{"formula": "non-crystalline Ga-Zn oxide of metal composition Ga:Zn = 1:5", "case": "Zn atom (neighbours O at 1.92, 1.97 and 2.01 Å; H at 1.63 Å; nearest metal Zn at 2.93 Å; 1.63 Å from the defect) at an O vacancy holding one H (charge -1; as H on metal; the missing O was bonded to 4 Zn; nearest metals Zn at 1.9 Å, Zn at 2.0 Å, Zn at 2.1 Å, Zn at 2.2 Å and Zn at 3.4 Å)", "xc": "r2SCAN", "remark": "such values missed their lab check; a learned potential made the glass; it may ionize in a larger cell; metals trap two of the electrons, and in HSE06 such forms are almost never as stable as charge +1", "⁶⁷Zn quadrupole coupling C_Q (eQV_zz/h) [MHz]": 13.4, "asymmetry parameter of the nuclear quadrupole interaction": 0.84}
{"formula": "non-crystalline In-Zn oxide of metal composition In:Zn = 1:1", "case": "Zn atom (bonded to 4 O at 1.93 to 2.06 Å), defect-free, quenched sample 6", "xc": "HSE06 on r²SCAN geometries", "remark": "such values missed their lab check; a learned potential made the glass", "⁶⁷Zn quadrupole coupling C_Q (eQV_zz/h) [MHz]": 17.9}
{"formula": "In-Ga-Zn oxide (amorphous, 1:1:2 metal atomic ratio)", "case": "Zn atom (bonded to 3 O; to 4 O without the defect; 2.27 Å from the defect) at an O vacancy (charge +2; the missing O was bonded to 1 Ga and 3 Zn; nearest metals Zn at 2.2 Å, Zn at 2.3 Å, Zn at 2.3 Å, Ga at 2.7 Å and Zn at 3.2 Å)", "xc": "HSE06 on r²SCAN geometries", "remark": "such values missed their lab check; a learned potential made the glass", "⁶⁷Zn quadrupole coupling C_Q (eQV_zz/h) [MHz]": 50.3}
{"formula": "In-Ga-Zn oxide (amorphous, 5:1:3 metal atomic ratio)", "case": "Zn atom (bonded to 4 O at 1.89 to 2.15 Å), defect-free, quenched sample 6", "xc": "r2SCAN", "remark": "such values missed their lab check; a learned potential made the glass", "⁶⁷Zn quadrupole coupling C_Q (eQV_zz/h) [MHz]": -24.4, "asymmetry parameter of the nuclear quadrupole interaction": 0.81}